DFT results

formula  space group  functional  result
orthorhombic UNpOsB₆  Pbam  r2SCAN meta-GGA  density 12.57 g/cm³; atomization energy per atom 6.68 eV atom⁻¹; electronic density of states at the Fermi level N(EF) 0.402 per eV per atom
trigonal Sn₂Sb₂Te₅  P3m1  rev-vdW-DF2  net spin moment 0.0 μB/atom